Computed values

DFT-r2SCAN predicts that tetragonal SrCuO₂ (under biaxial strain of +1.6% in the (001) plane, other dimensions fixed) has a lowest zone-center optical phonon frequency (negative if imaginary) of 145.9 cm^-1.